Calculations on orthorhombic Ti4MoIr3 (space group Fmmm) with r²SCAN yield a cell length c of 12.33 Å, a calculated density of 11.97 g/cc, a mean nearest-neighbour (NN) spacing of 2.682 Å and a mean interatomic distance between titanium and its 14 nearest neighbouring atoms of 2.868 Å.
With PBEsol+DMFT, we obtain for a neutral B vacancy in TaMnB4 (space group P6/mmm) (48-atom cell) a largest paramagnetic-state d-shell local moment at long times of 2.175 μ_B and a maximum equal-time d-shell moment of 2.737 μ_B.
With HSE, we obtain for a neutral lead-site vacancy (V(Pb)) in rhombohedral Pb2CdSnSe4 (space group R-3m) (32-site supercell) a theoretical energy gap between occupied and unoccupied states of 0.337 eV.
Calculations on a tetragonal TlHBr2(100) slab (space group I4/mcm) (14.7 Å thick) with r²SCAN yield an electron affinity (EA) of 3.28 eV.